Task: estimate the r2SCAN result for tetragonal TiTaAl6 (P4/mmm).
Answer: 11 component of the elastic stiffness tensor in Voigt notation 241 GPa, 12 component of the elastic stiffness tensor in Voigt notation 99.0 GPa, 13 component of the elastic stiffness tensor in Voigt notation 52.0 GPa, 33 component of the elastic stiffness tensor in Voigt notation 270 GPa, 44 component of the elastic stiffness tensor in Voigt notation 114 GPa and 66 component of the elastic stiffness tensor in Voigt notation 148 GPa